Calculated properties

ZrSeTe (C2/m), nanosheet, 1 monolayer | TM | near-Fermi-level density of states (DOS, window half-width ≈ 0.2 eV) 0.134 states/eV per atom
Zr2Cu2P3 (P-1), Sb substituting for P (next to 4 Cu and 3 Zr), 1 in 12 | r²SCAN | near-Fermi-level density of states (DOS, window half-width ≈ 0.4 eV) 0.349 states/eV per atom